DFT results

- ZnInGaO4 (space group R3m), Fe on In's site, ordered model, charge +2, 3 unpaired electrons, no free-carrier scattering, 1e20 defects/cm³: HSE06 (partly with r2SCAN force constants) + T-matrix and Boltzmann transport (remark: the same calculation in r2SCAN missed its lab check on dopants that give free carriers; the defect's scattering is probably a little low; leaves out scattering by the defect's spin or reorientation; the change in the bonds probably reaches beyond the atoms calculated; the real, disordered material conducts heat much less well) lattice thermal conductivity perpendicular to the c axis at 300 K 22.6 W m-1 K-1, κ$_{ph}$(300 K) along c 16.9 W m-1 K-1